Calculated properties

[LDA] CsMo3S3 (P63/m), (10-10) surface plane, 8.0 Å thick layer: vacuum work function = 2.88 eV
[r2SCAN] La2IrPd (P21/m), (010) surface plane, 6.5 Å thick layer: vacuum work function = 3.07 eV
[HSE06] SrLaPt2As2 (P-3m1), (11-20) surface plane, 6.4 Å thick layer: vacuum work function = 4.03 eV
[r²SCAN+rVV10] Ta3GeSi5, (001) slab, ~13 Å thick ({0001} of the parent hexagonal lattice), outermost Si replaced by Ga: vacuum work function = 4.14 eV
[PBEsol] WSi2C3 (I-4m2), (100) surface plane, 7.8 Å thick layer: vacuum work function = 4.98 eV
[LDA] IrSn4 (P4/nbm), (100) surface plane, 6.3 Å thick layer: vacuum work function = 4.36 eV
[HISS] YWO4 (C2/c), (010) surface plane, 5.5 Å thick layer (remark: doubtful: the cell's symmetry or starting geometry may have kept it from a lower structure): vacuum work function = 3.80 eV
[r2SCAN] Rh2Zn4GeSi (P-6m2), (11-20) surface, 8.1 Å film: vacuum work function = 4.75 eV